First-principles data

compound; space group; system; method; remark; lowest optical phonon at the zone centre (negative if imaginary) [cm⁻¹]
Nb2Se5; I4/mmm; -; SevenNet-0 (machine-learned potential); -; -64.05
wurtzite GaSb; -; -3% (10-10) biaxial strain; PET-OMAD-S (machine-learned potential); -; 33.43
MgZnO2; Pmc21; uniaxial strain ε = -0.8% along [100]; rigid-ion Morse (force field); -; 94.01
KRbCr2O3; R-3m; -; CHGNet 0.3.0 (machine-learned potential); -; -792.1
zinc-blende ZnS; F-43m; -1.5% biaxial strain in the (001) plane; Stillinger-Weber (force field); -; 475.1
defect chalcopyrite ZnAl2Se4; -; uniaxial strain ε = -2% along [001]; r²SCAN; -; 85.64
CsBrF6; R-3; -; PBEsol; -; 54.25
MgCdTe2; P-4m2; -2.4% strain along [001], no Poisson relaxation; PBEsol; doubtful: the differences between the cells may be largely numerical noise or rounding; 31.77
cubic perovskite YAlO3; -; -; MACE-MPA-0 (machine-learned potential); -; -47.15
ZrCd2; I4/mmm; -1.5% (001) biaxial strain; PBEsol; -; 93.19
CaCdF4; P4/mmm; -0.8% (100) biaxial strain; LDA; doubtful; 148.3
TaW2; I4/mmm; -; PBEsol; -; 162.6
high quartz (SiO2); -; -; PBE; -; -56.95
tetragonal WO3; P4/nmm; uniaxial strain ε = +1.5% along [001]; PW91; -; -130.4
h-BN-type MgO; -; -; SevenNet-0 (machine-learned potential); -; 271.3
BN; -; free-standing 2D crystal, in-plane strain: +0.75%, biaxial; non-SCC DFTB+LJ (tight binding); -; 709.6